Relaxed structures from a DFT study of AlH3(N(CH3)3) adsorbed on Al-terminated RuAl(100) precovered with 1.9 dmbd per nm²

They can include metastable forms and reference structures, such as a clean host or a free molecule. Learned potentials proposed many of the starting structures, and made any amorphous part.

A slab (Al73C21H42NRu54), relaxed in rev-vdW-DF2 with the first 72 atoms held:
191
Lattice="12.6974 0 0 0 12.6974 0 0 0 27.5" pbc="T T F"
Al 0 0 6
Al 4.233 0 6
Al 8.465 0 6
Al 2.116 2.116 6
Al 6.349 2.116 6
Al 10.581 2.116 6
Al 0 4.233 6
Al 4.233 4.233 6
Al 8.465 4.233 6
Al 2.116 6.349 6
Al 6.349 6.349 6
Al 10.581 6.349 6
Al 0 8.465 6
Al 4.233 8.465 6
Al 8.465 8.465 6
Al 2.116 10.581 6
Al 6.349 10.581 6
Al 10.581 10.581 6
Ru 2.116 0 7.496
Ru 6.349 0 7.496
Ru 10.581 0 7.496
Ru 0 2.116 7.496
Ru 4.233 2.116 7.496
Ru 8.465 2.116 7.496
Ru 2.116 4.233 7.496
Ru 6.349 4.233 7.496
Ru 10.581 4.233 7.496
Ru 0 6.349 7.496
Ru 4.233 6.349 7.496
Ru 8.465 6.349 7.496
Ru 2.116 8.465 7.496
Ru 6.349 8.465 7.496
Ru 10.581 8.465 7.496
Ru 0 10.581 7.496
Ru 4.233 10.581 7.496
Ru 8.465 10.581 7.496
Al 0 0 8.993
Al 4.233 0 8.993
Al 8.465 0 8.993
Al 2.116 2.116 8.993
Al 6.349 2.116 8.993
Al 10.581 2.116 8.993
Al 0 4.233 8.993
Al 4.233 4.233 8.993
Al 8.465 4.233 8.993
Al 2.116 6.349 8.993
Al 6.349 6.349 8.993
Al 10.581 6.349 8.993
Al 0 8.465 8.993
Al 4.233 8.465 8.993
Al 8.465 8.465 8.993
Al 2.116 10.581 8.993
Al 6.349 10.581 8.993
Al 10.581 10.581 8.993
Ru 2.116 0 10.489
Ru 6.349 0 10.489
Ru 10.581 0 10.489
Ru 0 2.116 10.489
Ru 4.233 2.116 10.489
Ru 8.465 2.116 10.489
Ru 2.116 4.233 10.489
Ru 6.349 4.233 10.489
Ru 10.581 4.233 10.489
Ru 0 6.349 10.489
Ru 4.233 6.349 10.489
Ru 8.465 6.349 10.489
Ru 2.116 8.465 10.489
Ru 6.349 8.465 10.489
Ru 10.581 8.465 10.489
Ru 0 10.581 10.489
Ru 4.233 10.581 10.489
Ru 8.465 10.581 10.489
Al 10.584 6.334 11.945
Al 6.352 10.585 11.939
Al 8.47 12.691 11.946
Al 0.003 0.005 11.97
Al 4.229 0.016 11.965
Al 2.121 2.135 11.998
Al 6.338 2.125 11.961
Al 10.589 2.102 11.971
Al 0.025 4.235 11.992
Al 4.207 4.228 12.01
Al 8.463 4.242 11.959
Al 2.123 6.339 11.993
Al 6.339 6.341 11.956
Al 0.014 8.469 11.979
Al 4.219 8.457 11.988
Al 8.454 8.453 11.96
Al 2.102 10.572 11.957
Al 10.596 10.6 11.963
Ru 10.568 8.472 13.45
Ru 6.32 0.041 13.492
Ru 10.585 0.007 13.545
Ru 8.463 2.122 13.459
Ru 12.656 2.13 13.547
Ru 6.361 4.206 13.508
Ru 10.566 4.195 13.503
Ru 0.006 6.38 13.503
Ru 4.226 6.383 13.53
Ru 8.461 6.353 13.508
Ru 6.356 8.462 13.5
Ru 8.488 10.55 13.472
Ru 4.225 10.585 13.459
Ru 12.691 10.561 13.528
Ru 2.151 12.661 13.508
Ru 4.286 2.087 13.579
Ru 2.103 8.504 13.563
Ru 2.115 4.242 13.698
Al 6.343 6.341 14.74
Al 10.585 6.343 14.691
Al 6.364 10.601 14.667
Al 8.436 12.682 14.691
Al 2.126 2.027 14.768
Al 0.02 12.69 14.752
Al 4.327 4.247 14.876
Al 8.466 4.218 14.856
Al 12.597 4.276 14.874
Al 2.111 6.484 14.86
Al 2.134 10.575 14.861
Al 10.569 10.555 14.86
Al 6.432 2.128 15.02
Al 10.498 2.114 15.017
Al 4.26 8.533 15.002
Al 8.483 8.458 14.964
Al 12.606 8.475 15.018
Al 4.264 12.627 15.023
Al 2.112 4.381 16.38
H 0.313 4.41 16.564
H 3.902 4.392 16.573
H 2.11 6.084 16.619
C 6.926 2.304 17.034
C 9.99 2.283 17.026
C 8.834 8.605 17.007
C 11.895 8.632 16.972
C 4.514 8.996 17.007
H 5.502 9.493 17.023
H 5.475 11.549 16.99
C 4.496 12.067 17.002
H 11.344 7.692 17.151
C 11.035 9.836 17.207
H 0.085 11.088 17.234
H 7.427 1.359 17.304
H 9.454 1.351 17.272
C 7.77 3.498 17.291
C 9.163 3.487 17.293
H 10.927 4.741 17.32
H 9.348 7.669 17.273
C 9.644 9.8 17.28
H 7.848 11.004 17.33
H 5.996 4.732 17.354
H 7.861 8.649 17.523
H 4.643 0.272 17.624
H 10.914 2.312 17.626
H 5.989 2.367 17.611
H 7.488 5.671 17.583
H 4.621 8.046 17.563
C 3.447 9.831 17.604
C 3.427 11.214 17.586
H 9.332 11.959 17.578
H 11.297 12.001 17.58
H 1.965 0.098 17.68
H 9.437 5.634 17.707
H 0.043 8.651 17.674
C 11.8 11.034 17.727
C 7.006 4.705 17.793
C 9.946 4.668 17.817
H 2.147 8.125 17.815
C 8.857 10.989 17.773
H 0.9 1.997 17.907
H 3.432 2.114 17.994
C 2.405 12.025 18.341
N 2.078 3.702 18.37
C 2.458 9.011 18.393
H 12.681 3.412 18.484
C 0.901 2.831 18.623
H 4.183 3.612 18.605
C 3.316 2.949 18.698
H 1.559 9.549 18.707
H 11.985 10.917 18.813
H 1.585 11.447 18.774
H 10.141 4.526 18.898
H 6.884 4.635 18.891
H 8.72 10.906 18.868
H 1.078 5.466 18.99
H 2.861 5.546 19.064
C 1.988 4.904 19.239
H 2.905 12.566 19.166
H 2.957 8.631 19.305
H 0.941 2.434 19.651
H 3.254 2.557 19.728
H 1.959 4.599 20.299

A slab (Al73C21H42NRu54), relaxed in rev-vdW-DF2 with the first 72 atoms held:
191
Lattice="12.6974 0 0 0 12.6974 0 0 0 27.5" pbc="T T F"
Al 0 0 6
Al 4.233 0 6
Al 8.465 0 6
Al 2.116 2.116 6
Al 6.349 2.116 6
Al 10.581 2.116 6
Al 0 4.233 6
Al 4.233 4.233 6
Al 8.465 4.233 6
Al 2.116 6.349 6
Al 6.349 6.349 6
Al 10.581 6.349 6
Al 0 8.465 6
Al 4.233 8.465 6
Al 8.465 8.465 6
Al 2.116 10.581 6
Al 6.349 10.581 6
Al 10.581 10.581 6
Ru 2.116 0 7.496
Ru 6.349 0 7.496
Ru 10.581 0 7.496
Ru 0 2.116 7.496
Ru 4.233 2.116 7.496
Ru 8.465 2.116 7.496
Ru 2.116 4.233 7.496
Ru 6.349 4.233 7.496
Ru 10.581 4.233 7.496
Ru 0 6.349 7.496
Ru 4.233 6.349 7.496
Ru 8.465 6.349 7.496
Ru 2.116 8.465 7.496
Ru 6.349 8.465 7.496
Ru 10.581 8.465 7.496
Ru 0 10.581 7.496
Ru 4.233 10.581 7.496
Ru 8.465 10.581 7.496
Al 0 0 8.993
Al 4.233 0 8.993
Al 8.465 0 8.993
Al 2.116 2.116 8.993
Al 6.349 2.116 8.993
Al 10.581 2.116 8.993
Al 0 4.233 8.993
Al 4.233 4.233 8.993
Al 8.465 4.233 8.993
Al 2.116 6.349 8.993
Al 6.349 6.349 8.993
Al 10.581 6.349 8.993
Al 0 8.465 8.993
Al 4.233 8.465 8.993
Al 8.465 8.465 8.993
Al 2.116 10.581 8.993
Al 6.349 10.581 8.993
Al 10.581 10.581 8.993
Ru 2.116 0 10.489
Ru 6.349 0 10.489
Ru 10.581 0 10.489
Ru 0 2.116 10.489
Ru 4.233 2.116 10.489
Ru 8.465 2.116 10.489
Ru 2.116 4.233 10.489
Ru 6.349 4.233 10.489
Ru 10.581 4.233 10.489
Ru 0 6.349 10.489
Ru 4.233 6.349 10.489
Ru 8.465 6.349 10.489
Ru 2.116 8.465 10.489
Ru 6.349 8.465 10.489
Ru 10.581 8.465 10.489
Ru 0 10.581 10.489
Ru 4.233 10.581 10.489
Ru 8.465 10.581 10.489
Al 6.346 2.112 11.948
Al 4.226 4.221 11.941
Al 8.471 4.247 11.947
Al 0.017 -0.001 11.968
Al 2.102 2.131 11.967
Al 10.586 2.111 11.956
Al 0.001 4.235 11.962
Al 2.104 6.342 11.97
Al 6.353 6.358 11.961
Al 10.581 6.38 12.014
Al 4.236 8.479 11.967
Al 8.492 8.457 11.994
Al 12.666 8.472 12.003
Al 2.103 10.568 11.957
Al 6.346 10.578 11.96
Al 10.579 10.563 11.993
Al 4.251 12.686 11.968
Al 8.468 12.69 11.973
Ru 2.142 0.012 13.459
Ru 6.335 0.001 13.538
Ru 10.634 0.028 13.499
Ru 4.218 2.084 13.497
Ru 8.482 2.108 13.479
Ru 12.677 2.084 13.535
Ru 2.113 4.241 13.514
Ru 10.581 4.183 13.496
Ru 6.351 4.264 13.479
Ru 0.029 6.363 13.545
Ru 4.229 6.353 13.463
Ru 8.424 6.364 13.544
Ru 2.124 8.429 13.505
Ru 6.339 8.431 13.528
Ru 4.231 10.585 13.527
Ru 8.474 10.581 13.491
Ru 12.655 10.623 13.538
Ru 10.58 8.505 13.739
Al 6.354 2.143 14.706
Al -0.001 4.222 14.748
Al 4.235 4.22 14.692
Al 8.46 4.23 14.736
Al 2.094 10.575 14.697
Al 6.361 10.564 14.733
Al 8.486 0.003 14.819
Al 10.573 6.23 14.81
Al 2.112 2.105 14.853
Al 4.224 8.442 14.861
Al 0.082 8.501 14.89
Al 8.393 8.483 14.899
Al 0.12 0.02 15.023
Al 10.552 2.069 14.996
Al 2.172 6.342 15.006
Al 6.273 6.343 15.013
Al 10.531 10.742 15.004
Al 4.204 12.693 14.992
H 10.526 6.536 16.539
Al 10.603 8.25 16.453
H 12.379 8.429 16.62
H 8.846 8.424 16.654
C 0.796 0.197 17.001
C 3.837 0.151 17.035
C 10.248 1.701 17.042
C 5.733 6.395 17.028
C 2.65 6.485 17.015
C 10.165 11.299 17.018
C 9.038 0.904 17.248
C 1.651 1.406 17.244
H 12.653 2.755 17.209
H 5.197 5.449 17.214
H 7.72 10.472 17.238
H 1.361 11.96 17.172
C 8.973 12.212 17.16
H 6.871 1.278 17.315
C 3.041 1.356 17.312
H 4.831 2.564 17.284
H 3.134 5.53 17.28
C 3.529 7.648 17.305
C 4.917 7.595 17.33
H 1.83 8.981 17.324
H 3.313 11.915 17.295
H 11.155 1.175 17.356
H 7.895 2.736 17.388
H 11.097 11.777 17.35
H 6.787 11.977 17.374
H 6.753 8.69 17.513
H 4.795 0.183 17.577
H 10.184 2.674 17.555
H 6.657 6.393 17.631
H 1.714 6.564 17.595
H 5.323 9.743 17.622
C 7.735 11.492 17.646
H 12.672 0.2 17.737
C 7.822 1.681 17.695
H 1.452 3.549 17.739
H 3.371 3.505 17.662
H 9.972 10.451 17.694
C 3.854 2.53 17.795
C 0.89 2.606 17.772
C 2.796 8.857 17.841
H 3.352 9.799 17.755
C 5.719 8.75 17.879
H 12.372 6.735 18.382
H 10.755 6.012 18.599
N 10.804 8.138 18.657
H 12.655 9.164 18.699
H 7.757 1.664 18.799
H 0.596 2.425 18.824
H 7.752 11.402 18.751
H 4.064 2.41 18.875
C 11.424 6.815 18.93
H 8.826 7.42 18.89
H 2.571 8.704 18.915
H 5.757 8.689 18.984
H 11.245 10.165 19.143
H 9.021 9.171 19.164
C 11.699 9.172 19.237
C 9.482 8.188 19.322
H 11.616 6.715 20.013
H 11.877 8.954 20.304
H 9.594 8.008 20.406

A slab (Al73C21H42NRu54), relaxed in rev-vdW-DF2 with the first 72 atoms held:
191
Lattice="12.6974 0 0 0 12.6974 0 0 0 27.5" pbc="T T F"
Al 0 0 6
Al 4.233 0 6
Al 8.465 0 6
Al 2.116 2.116 6
Al 6.349 2.116 6
Al 10.581 2.116 6
Al 0 4.233 6
Al 4.233 4.233 6
Al 8.465 4.233 6
Al 2.116 6.349 6
Al 6.349 6.349 6
Al 10.581 6.349 6
Al 0 8.465 6
Al 4.233 8.465 6
Al 8.465 8.465 6
Al 2.116 10.581 6
Al 6.349 10.581 6
Al 10.581 10.581 6
Ru 2.116 0 7.496
Ru 6.349 0 7.496
Ru 10.581 0 7.496
Ru 0 2.116 7.496
Ru 4.233 2.116 7.496
Ru 8.465 2.116 7.496
Ru 2.116 4.233 7.496
Ru 6.349 4.233 7.496
Ru 10.581 4.233 7.496
Ru 0 6.349 7.496
Ru 4.233 6.349 7.496
Ru 8.465 6.349 7.496
Ru 2.116 8.465 7.496
Ru 6.349 8.465 7.496
Ru 10.581 8.465 7.496
Ru 0 10.581 7.496
Ru 4.233 10.581 7.496
Ru 8.465 10.581 7.496
Al 0 0 8.993
Al 4.233 0 8.993
Al 8.465 0 8.993
Al 2.116 2.116 8.993
Al 6.349 2.116 8.993
Al 10.581 2.116 8.993
Al 0 4.233 8.993
Al 4.233 4.233 8.993
Al 8.465 4.233 8.993
Al 2.116 6.349 8.993
Al 6.349 6.349 8.993
Al 10.581 6.349 8.993
Al 0 8.465 8.993
Al 4.233 8.465 8.993
Al 8.465 8.465 8.993
Al 2.116 10.581 8.993
Al 6.349 10.581 8.993
Al 10.581 10.581 8.993
Ru 2.116 0 10.489
Ru 6.349 0 10.489
Ru 10.581 0 10.489
Ru 0 2.116 10.489
Ru 4.233 2.116 10.489
Ru 8.465 2.116 10.489
Ru 2.116 4.233 10.489
Ru 6.349 4.233 10.489
Ru 10.581 4.233 10.489
Ru 0 6.349 10.489
Ru 4.233 6.349 10.489
Ru 8.465 6.349 10.489
Ru 2.116 8.465 10.489
Ru 6.349 8.465 10.489
Ru 10.581 8.465 10.489
Ru 0 10.581 10.489
Ru 4.233 10.581 10.489
Ru 8.465 10.581 10.489
Al 0.007 0.001 11.945
Al 2.101 10.578 11.948
Al 4.252 0.012 11.967
Al 2.117 2.139 11.977
Al 6.35 2.122 11.967
Al 10.573 2.118 11.961
Al 0.016 4.235 11.975
Al 4.21 4.233 12.006
Al 8.466 4.226 11.96
Al 2.127 6.325 11.985
Al 6.329 6.348 11.965
Al 10.578 6.351 11.963
Al 4.244 8.458 11.975
Al 8.464 8.475 11.976
Al 12.688 8.464 11.957
Al 6.371 10.576 11.963
Al 10.582 10.579 11.973
Al 8.449 12.688 11.98
Ru 6.341 0.001 13.538
Ru 10.574 0.001 13.465
Ru 4.238 2.09 13.54
Ru 8.488 2.115 13.519
Ru 12.657 2.135 13.499
Ru 10.572 4.194 13.534
Ru 6.353 4.269 13.521
Ru 0.002 6.338 13.492
Ru 4.248 6.386 13.534
Ru 8.426 6.367 13.469
Ru 6.355 8.426 13.531
Ru 2.132 8.492 13.482
Ru 10.557 8.505 13.539
Ru 8.507 10.549 13.542
Ru 4.229 10.583 13.454
Ru 12.681 10.581 13.526
Ru 2.154 12.667 13.478
Ru 2.107 4.238 13.68
Al 0.013 0.015 14.693
Al 10.557 6.348 14.709
Al 12.695 8.451 14.738
Al 6.364 10.55 14.706
Al 2.09 2.029 14.765
Al 6.367 2.136 14.754
Al 8.464 4.281 14.79
Al 2.135 6.472 14.828
Al 4.309 4.247 14.871
Al 12.602 4.243 14.892
Al 2.129 10.576 14.851
Al 8.484 12.68 14.853
Al 10.564 2.047 15.01
Al 6.312 6.364 15.039
Al 8.478 8.391 15.036
Al 4.218 8.536 14.991
Al 10.581 10.657 15.029
Al 4.238 12.627 15.007
Al 2.109 4.378 16.39
H 3.89 4.349 16.567
H 0.309 4.394 16.575
H 2.111 6.086 16.592
C 10.412 1.586 17.025
C 3.963 8.996 17.011
C 10.455 11.213 17.03
C 4.102 12.054 17.004
C 6.282 6.461 17.087
C 8.671 8.023 17.063
H 7.75 10.489 17.098
H 1.663 0.36 17.232
H 7.986 2.459 17.169
H 5.017 11.467 17.19
H 11.382 11.782 17.21
C 9.229 0.725 17.282
H 11.362 1.094 17.297
H 6.146 7.528 17.325
H 1.509 8.148 17.334
H 4.915 9.454 17.33
C 2.8 9.881 17.262
C 2.869 11.272 17.271
C 9.249 12.034 17.309
H 5.391 5.918 17.444
H 10.85 6.399 17.392
H 9.592 8.548 17.359
H 7.051 0.993 17.519
H 7.821 8.552 17.529
H 0.613 9.675 17.532
H 10.33 2.527 17.596
C 8.701 6.623 17.562
H 3.841 8.043 17.551
H 4.141 0.247 17.655
C 8.008 1.501 17.707
C 7.534 5.909 17.651
H 10.473 10.321 17.678
H 0.742 11.621 17.737
C 1.56 9.163 17.759
C 8.063 11.258 17.824
C 1.724 12.106 17.791
H 6.691 3.946 17.973
H 3.216 2.037 18.086
C 10.027 6.137 18.089
H 7.19 11.873 18.065
H 0.729 2.206 18.15
H 10.071 5.05 18.244
N 2.1 3.804 18.424
H 4.192 3.464 18.524
C 7.371 4.66 18.468
H 12.684 3.752 18.626
C 3.258 2.926 18.728
H 8.309 4.143 18.701
H 8.355 10.709 18.736
H 8.061 1.739 18.785
C 0.847 3.092 18.788
H 1.618 9.048 18.858
H 1.909 12.364 18.852
H 3.132 5.577 18.963
H 1.348 5.697 19.015
H 10.286 6.638 19.043
C 2.207 5.048 19.23
H 6.891 4.925 19.431
H 3.228 2.618 19.787
H 0.887 2.781 19.846
H 2.222 4.798 20.305

A slab (Al73C21H42NRu54), relaxed in rev-vdW-DF2 with the first 72 atoms held:
191
Lattice="12.6974 0 0 0 12.6974 0 0 0 27.5" pbc="T T F"
Al 0 0 6
Al 4.233 0 6
Al 8.465 0 6
Al 2.116 2.116 6
Al 6.349 2.116 6
Al 10.581 2.116 6
Al 0 4.233 6
Al 4.233 4.233 6
Al 8.465 4.233 6
Al 2.116 6.349 6
Al 6.349 6.349 6
Al 10.581 6.349 6
Al 0 8.465 6
Al 4.233 8.465 6
Al 8.465 8.465 6
Al 2.116 10.581 6
Al 6.349 10.581 6
Al 10.581 10.581 6
Ru 2.116 0 7.496
Ru 6.349 0 7.496
Ru 10.581 0 7.496
Ru 0 2.116 7.496
Ru 4.233 2.116 7.496
Ru 8.465 2.116 7.496
Ru 2.116 4.233 7.496
Ru 6.349 4.233 7.496
Ru 10.581 4.233 7.496
Ru 0 6.349 7.496
Ru 4.233 6.349 7.496
Ru 8.465 6.349 7.496
Ru 2.116 8.465 7.496
Ru 6.349 8.465 7.496
Ru 10.581 8.465 7.496
Ru 0 10.581 7.496
Ru 4.233 10.581 7.496
Ru 8.465 10.581 7.496
Al 0 0 8.993
Al 4.233 0 8.993
Al 8.465 0 8.993
Al 2.116 2.116 8.993
Al 6.349 2.116 8.993
Al 10.581 2.116 8.993
Al 0 4.233 8.993
Al 4.233 4.233 8.993
Al 8.465 4.233 8.993
Al 2.116 6.349 8.993
Al 6.349 6.349 8.993
Al 10.581 6.349 8.993
Al 0 8.465 8.993
Al 4.233 8.465 8.993
Al 8.465 8.465 8.993
Al 2.116 10.581 8.993
Al 6.349 10.581 8.993
Al 10.581 10.581 8.993
Ru 2.116 0 10.489
Ru 6.349 0 10.489
Ru 10.581 0 10.489
Ru 0 2.116 10.489
Ru 4.233 2.116 10.489
Ru 8.465 2.116 10.489
Ru 2.116 4.233 10.489
Ru 6.349 4.233 10.489
Ru 10.581 4.233 10.489
Ru 0 6.349 10.489
Ru 4.233 6.349 10.489
Ru 8.465 6.349 10.489
Ru 2.116 8.465 10.489
Ru 6.349 8.465 10.489
Ru 10.581 8.465 10.489
Ru 0 10.581 10.489
Ru 4.233 10.581 10.489
Ru 8.465 10.581 10.489
Al 4.221 4.217 11.941
Al 6.345 6.354 11.947
Al 0.015 0.011 11.976
Al 8.473 0.001 11.973
Al 2.094 2.131 11.972
Al 6.349 2.109 11.95
Al 10.594 2.116 11.979
Al 8.484 4.235 11.95
Al 12.691 4.25 11.999
Al 2.081 6.338 11.989
Al 10.601 6.352 12.009
Al 4.231 8.479 11.959
Al 8.47 8.464 11.957
Al 12.689 8.452 11.993
Al 2.104 10.572 11.954
Al 6.347 10.58 11.958
Al 10.581 10.588 11.967
Al 4.256 12.684 11.969
Ru 2.145 0.011 13.457
Ru 10.639 0.008 13.518
Ru 4.218 2.079 13.497
Ru 8.488 2.102 13.484
Ru 2.098 4.229 13.52
Ru 10.597 4.198 13.539
Ru 6.352 4.256 13.481
Ru 8.403 6.349 13.511
Ru 4.237 6.351 13.452
Ru 2.116 8.444 13.49
Ru 6.329 8.431 13.519
Ru 10.59 8.517 13.534
Ru 4.236 10.58 13.525
Ru 8.486 10.601 13.485
Ru 12.644 10.627 13.547
Ru 6.347 12.694 13.544
Ru 12.675 2.092 13.575
Ru 0.012 6.365 13.707
Al 6.355 2.139 14.711
Al 4.225 4.214 14.682
Al 8.472 4.217 14.74
Al 8.463 8.482 14.738
Al 2.098 10.573 14.692
Al 6.368 10.556 14.732
Al 8.499 0.007 14.842
Al 10.456 6.359 14.795
Al 4.21 8.44 14.849
Al 2.122 2.1 14.871
Al 0.01 4.18 14.903
Al 2.224 6.35 14.95
Al 0.016 8.56 14.882
Al 0.133 0.015 15.037
Al 10.553 2.06 15.029
Al 6.269 6.332 14.995
Al 10.539 10.661 15.042
Al 4.218 12.683 14.982
H 10.735 6.394 16.5
Al 12.46 6.397 16.455
H 12.685 8.127 16.643
H 0.008 4.698 16.658
C 0.851 0.07 17.013
C 3.899 0.086 17.017
C 10.249 1.596 17.044
C 5.737 6.311 17.018
C 2.651 6.491 16.996
C 10.239 11.193 17.04
H 1.424 11.826 17.106
H 5.177 5.371 17.151
H 3.12 5.516 17.215
H 7.817 10.312 17.218
C 9.044 12.063 17.236
C 9.049 0.759 17.251
C 1.69 1.265 17.328
C 3.079 1.263 17.348
H 4.837 2.515 17.323
H 7.847 2.554 17.315
C 4.96 7.517 17.342
C 3.578 7.639 17.269
H 3.401 11.836 17.277
H 6.87 1.068 17.42
H 11.161 1.077 17.361
H 1.895 9 17.391
H 11.17 11.678 17.357
H 4.869 0.127 17.539
H 12.657 2.552 17.465
H 6.866 11.794 17.476
H 10.16 2.541 17.606
H 6.66 6.259 17.62
H 6.837 8.528 17.596
H 5.454 9.646 17.601
H 10.118 10.265 17.625
C 7.827 1.525 17.71
H 3.362 3.412 17.742
H 1.816 6.581 17.71
H 3.456 9.797 17.684
C 7.825 11.303 17.693
H 0.034 0.01 17.751
C 2.895 8.866 17.835
C 3.871 2.445 17.851
C 5.789 8.644 17.905
C 0.917 2.389 17.976
H 1.448 3.349 17.992
H 10.251 5.255 18.199
H 10.355 7.693 18.222
H 11.666 4.306 18.731
N 11.971 6.402 18.673
H 7.83 1.602 18.814
H 11.839 8.516 18.769
H 7.873 11.134 18.786
H 4.104 2.308 18.924
C 11.095 5.227 18.9
C 11.197 7.639 18.926
H 2.755 8.753 18.928
H 0.684 2.107 19.021
H 5.766 8.613 19.01
H 0.994 5.435 19.446
H 1.027 7.224 19.534
C 0.393 6.335 19.636
H 10.713 5.238 19.937
H 10.811 7.642 19.961
H 0.003 6.293 20.669

A slab (Al73C21H42NRu54), relaxed in rev-vdW-DF2 with the first 72 atoms held:
191
Lattice="12.6974 0 0 0 12.6974 0 0 0 30" pbc="T T F"
Al 0 0 6
Al 4.233 0 6
Al 8.465 0 6
Al 2.116 2.116 6
Al 6.349 2.116 6
Al 10.581 2.116 6
Al 0 4.233 6
Al 4.233 4.233 6
Al 8.465 4.233 6
Al 2.116 6.349 6
Al 6.349 6.349 6
Al 10.581 6.349 6
Al 0 8.465 6
Al 4.233 8.465 6
Al 8.465 8.465 6
Al 2.116 10.581 6
Al 6.349 10.581 6
Al 10.581 10.581 6
Ru 2.116 0 7.496
Ru 6.349 0 7.496
Ru 10.581 0 7.496
Ru 0 2.116 7.496
Ru 4.233 2.116 7.496
Ru 8.465 2.116 7.496
Ru 2.116 4.233 7.496
Ru 6.349 4.233 7.496
Ru 10.581 4.233 7.496
Ru 0 6.349 7.496
Ru 4.233 6.349 7.496
Ru 8.465 6.349 7.496
Ru 2.116 8.465 7.496
Ru 6.349 8.465 7.496
Ru 10.581 8.465 7.496
Ru 0 10.581 7.496
Ru 4.233 10.581 7.496
Ru 8.465 10.581 7.496
Al 0 0 8.993
Al 4.233 0 8.993
Al 8.465 0 8.993
Al 2.116 2.116 8.993
Al 6.349 2.116 8.993
Al 10.581 2.116 8.993
Al 0 4.233 8.993
Al 4.233 4.233 8.993
Al 8.465 4.233 8.993
Al 2.116 6.349 8.993
Al 6.349 6.349 8.993
Al 10.581 6.349 8.993
Al 0 8.465 8.993
Al 4.233 8.465 8.993
Al 8.465 8.465 8.993
Al 2.116 10.581 8.993
Al 6.349 10.581 8.993
Al 10.581 10.581 8.993
Ru 2.116 0 10.489
Ru 6.349 0 10.489
Ru 10.581 0 10.489
Ru 0 2.116 10.489
Ru 4.233 2.116 10.489
Ru 8.465 2.116 10.489
Ru 2.116 4.233 10.489
Ru 6.349 4.233 10.489
Ru 10.581 4.233 10.489
Ru 0 6.349 10.489
Ru 4.233 6.349 10.489
Ru 8.465 6.349 10.489
Ru 2.116 8.465 10.489
Ru 6.349 8.465 10.489
Ru 10.581 8.465 10.489
Ru 0 10.581 10.489
Ru 4.233 10.581 10.489
Ru 8.465 10.581 10.489
Al 4.227 4.223 11.945
Al 0.013 0.003 11.971
Al 8.472 0 11.977
Al 2.099 2.13 11.972
Al 6.349 2.113 11.953
Al 10.585 2.118 11.975
Al 8.475 4.242 11.957
Al 12.692 4.231 11.969
Al 2.104 6.339 11.973
Al 6.354 6.354 11.966
Al 10.578 6.354 11.989
Al 4.235 8.478 11.964
Al 8.468 8.459 11.967
Al 12.69 8.472 11.971
Al 2.106 10.568 11.958
Al 6.348 10.579 11.964
Al 10.581 10.583 11.973
Al 4.254 12.682 11.973
Ru 2.14 0.008 13.459
Ru 10.633 0.01 13.514
Ru 4.219 2.084 13.492
Ru 8.484 2.107 13.49
Ru 12.674 2.085 13.539
Ru 2.109 4.238 13.523
Ru 10.579 4.201 13.542
Ru 6.352 4.265 13.497
Ru 4.224 6.354 13.47
Ru 2.128 8.431 13.503
Ru 6.33 8.433 13.523
Ru 4.233 10.58 13.537
Ru 8.489 10.599 13.5
Ru 6.344 12.696 13.545
Ru 0.024 6.351 13.556
Ru 8.426 6.351 13.565
Ru 10.579 8.51 13.558
Ru 12.648 10.632 13.552
Al 6.351 2.138 14.715
Al 4.232 4.215 14.696
Al 2.095 10.574 14.702
Al 6.368 10.561 14.739
Al 0.002 4.202 14.768
Al 8.455 4.21 14.763
Al 10.578 6.352 14.755
Al 0.018 8.5 14.762
Al 8.446 8.491 14.764
Al 8.496 0.011 14.853
Al 2.118 2.098 14.867
Al 4.22 8.441 14.871
Al 0.121 0.035 15.037
Al 10.552 2.05 15.025
Al 2.171 6.34 15.003
Al 6.255 6.349 15.024
Al 4.21 12.693 14.99
Al 10.546 10.683 15.054
C 0.817 0.228 16.994
C 3.855 0.15 17.029
C 10.219 1.643 17.038
C 5.682 6.401 17.023
C 2.595 6.465 17.021
C 10.274 11.236 17.043
C 9.033 0.779 17.241
C 1.684 1.435 17.215
H 5.144 5.451 17.182
H 1.374 11.99 17.181
C 9.061 12.082 17.236
C 3.074 1.365 17.3
H 4.887 2.543 17.325
H 7.783 2.542 17.31
H 12.653 2.741 17.279
H 3.086 5.51 17.267
C 3.46 7.63 17.321
C 4.851 7.596 17.325
H 1.736 8.935 17.339
H 7.906 10.283 17.309
H 11.198 11.754 17.333
H 3.318 11.923 17.293
H 6.849 1.027 17.424
H 11.132 1.161 17.403
H 6.889 11.738 17.436
H 6.673 8.71 17.486
H 4.813 0.171 17.572
H 10.09 2.6 17.571
H 3.423 3.508 17.639
H 1.474 3.594 17.636
H 1.649 6.526 17.587
H 0.004 0.251 17.737
C 7.795 1.513 17.706
H 6.585 6.392 17.66
H 5.238 9.745 17.66
H 3.248 9.784 17.746
H 10.191 10.321 17.654
C 7.861 11.303 17.713
C 3.892 2.528 17.8
C 0.94 2.641 17.761
C 2.71 8.832 17.846
C 5.65 8.75 17.882
H 7.798 1.597 18.809
H 0.754 2.503 18.842
H 7.88 11.216 18.815
H 4.059 2.416 18.887
H 2.488 8.694 18.922
H 5.728 8.665 18.984
H 4.69 5.12 19.592
H 2.95 5.074 20.011
H 3.826 6.642 19.97
C 3.907 5.57 20.217
H 5.587 2.956 21.058
H 6.329 5.583 21.292
H 2.919 2.893 21.633
N 4.255 5.389 21.646
H 5.499 7.122 21.71
C 5.557 6.04 21.924
Al 4.396 3.374 22.064
H 2.243 5.501 22.275
H 3.115 7.072 22.29
C 3.2 5.991 22.494
H 5.819 5.888 22.979
H 4.741 3.421 23.634
H 3.451 5.834 23.55
